First-principles data

Q: What does ωB97M-V//ωB97X-D3(BJ) give for gaseous Ni(CO)3(py) (name: tricarbonyl(pyridine)nickel)?
A: The C 2p contribution to the orbital occupied by the extra electron in the fragmented anion is 64 %, the O 2p contribution to the orbital occupied by the extra electron in the fragmented anion is 24 %, the proportion of the fragmented anion's extra-electron orbital not accounted for by shells occupied in the isolated atoms is 11 % and the root-mean-square radius of the orbital occupied by the excess electron in the dissociated anion is 2.3 Å.